DFT results

DFT-LDA predicts that Mn2N (dimanganese nitride) (#162) has a density of electronic states g(E) within roughly 0.2 eV on either side of the Fermi level of 0.881 states/eV per atom, a spin polarization around the Fermi energy of 10.16 % and a largest local magnetic moment (spin contribution) of 1.773 Bohr magnetons. Experimentally, Mn2N (orthorhombic, Pbcn) has an ordered moment of 1.6 μB (for Mn, 120 K). DFT (PBEsol) gives the vanadium aluminum oxide VAlO3 (#194) (parallel spins) a calculated VBM–CBM gap of 0.00 eV. MACE-MPA-0 (machine-learned potential) predicts that the Fe-Sn compound FeSn4 (#124) has a volume per atom of 23.5 Å³ per atom. r2SCAN meta-GGA gives the cadmium hafnium zirconium nitride Cd2HfZrN4 (#10) a volume per atom of 12.8 Å³ per atom. HSE06 hybrid DFT predicts that the Ti-Nb-W-Al compound TiNb3W3Al (#146) (uniaxial [11-20] strain of +1.5%) has a density of electronic states g(E) within roughly 0.2 eV on either side of the Fermi level of 0.395 states/eV per atom, an energy difference ΔE with respect to the unstrained lattice of 3.189 meV per atom and a longitudinal stress in uniaxial tension (+) or compression (−) of 4.083 GPa. optB88-vdW gives ClCr2ISe2 (#25) a largest local magnetic moment (spin contribution) of 2.999 Bohr magnetons. DFT (PBEsol) predicts that the Zr-Ti-Au-Ag compound ZrTi7Au2Ag2 (#107) (under biaxial strain of +2.25% in the (001) plane) has a density of electronic states g(E) within roughly 0.4 eV on either side of the Fermi level of 0.744 states/eV per atom, an energy difference ΔE with respect to the unstrained lattice of 4.485 meV per atom and a mean in-plane stress (negative in compression) of 1.983 GPa. rMS-RPBEl predicts that the lanthanum iridium germanide La2IrGe (#11) has a density of electronic states g(E) within roughly 0.2 eV on either side of the Fermi level of 0.833 states/eV per atom. DFT (PBEsol) gives the tantalum silver antimonide TaAg6Sb (#123) a volume per atom of 17.8 Å³ per atom. SCAN0 gives PbSnMgTe3 (Imm2) (+3% biaxial strain in the (100) plane) a calculated VBM–CBM gap of 1.01 eV. DFT-LDA predicts that the hafnium zirconium vanadium sulfide HfZrVS6 (#156) has a largest local magnetic moment (spin contribution) of 1.043 Bohr magnetons. r2SCAN+D3(BJ) predicts that the chromium vanadium sulfide CrV2S6 (#12) has a crystallographic density D_x of 3.790 g/cm3, a ⟨d_NN⟩ of 2.278 Å, a unit-cell parameter a of 14.99 Å, a b-axis lattice constant of 3.126 Å, a c of 6.945 Å and a β angle of the conventional unit cell of 111.2 deg.